GGA-PBEsol gives Cl on the S site in a sheet of GeSSe (substituted fraction x = 1/12) (remark: doubtful) a WF of 5.89 eV. GGA-PBE predicts that a (11-20)-oriented surface of NbMoN2 in P-6m2, hexagonal (t_film = 4.4 Å) has a WF of 3.69 eV. GGA-PBE predicts that a (100)-oriented surface of orthorhombic PdGe (t_film = 8.8 Å) has a WF of 4.54 eV. GGA-PBE gives a (010)-oriented surface of TaW in Cmmm, orthorhombic (t_film = 13.9 Å) a WF of 4.76 eV.